Simulation summary

[HSE06-D3(BJ)//r2SCAN+rVV10] amorphous SiO2 with a methylated surface, used as a model of SiOCH, having 2.8 Si-CH3 and 1.4 OH per square nanometer, reaction O-H* + SiH4 → O-SiH3* + H2, A = 1.45 nm² per cell (remark: r2SCAN+rVV10 missed its lab check on barriers; one patch of a glass that a learned potential made; the slab may have a lower form): activation barrier (from the adsorbed state) = 1.71 eV, transition-state energy (relative to the separated reactants) = 1.32 eV